Calculated properties

Si, Au-H pair (Au<sub>Si</sub>–H<sub>i</sub>), spin-1/2 center with charge +1 and roughly C1 symmetry
functional: PBEsol on HSE06 geometries
net spin on all the Au atoms: 0.12 electrons
net spin on all the H atoms: 0.02 electrons
net spin on all the Si atoms: 0.86 electrons